Computed values

1. InAlS₃ (Cm, No. 8), 2D form, 1-layer: PBE+D3(BJ) (remark: doubtful) electron affinity 5.2 eV
2. (110)-oriented KTlI₂ surface (P4/mmm, No. 123), thickness t = 6.1 Å: DFT (PBE) electron affinity 2.6 eV
3. magnesium indium selenide (R3̄m, No. 166), 2D form, 2-layer-thick film: PBE+D3(BJ) electron affinity 4.9 eV
4. (112̄0)-oriented HgZnTe₂ surface (R3m, No. 160), thickness t = 8.8 Å: DFT-LDA electron affinity 4.1 eV
5. (110)-oriented CsTlClI surface (P4mm, No. 99), thickness t = 7.0 Å: DFT (PBE) electron affinity 1.7 eV
6. As4P3Br3, sheet: DFT (PBE) (remark: doubtful) electron affinity 4.5 eV
7. (112̄0)-oriented Cd₃SSeTe surface (P3m1, No. 156), thickness t = 4.4 Å: DFT (PBE) electron affinity 3.7 eV
8. rutile (titania), (100)-oriented surface, thickness t = 4.6 Å: HSEsol electron affinity 4.3 eV; vs experiment: TiO2 (rutile, P42/mnm): electron affinity 4 eV (single crystal, vacuum-reduced n-type, derived using Au work function 4.9 eV, Au Schottky barrier height)
9. zinc-blende SiGe (F-43m), (110) surface, 21.8 Å film, hydrogen-capped: HSE06@PBE electron affinity 3.4 eV
10. (112̄0)-oriented B₃AlN₄ surface (P3m1, No. 156), thickness t = 5.4 Å: DFT-LDA electron affinity 3.4 eV
11. (101̄0)-oriented wurtzite tin carbide surface, 12.3 Å thick hydrogen-passivated film: DFT (PBEsol) electron affinity 2.8 eV
12. (110)-oriented MgZnO₂ surface (P4/mmm, No. 123), thickness t = 6.4 Å: DFT (PBEsol) electron affinity 3.3 eV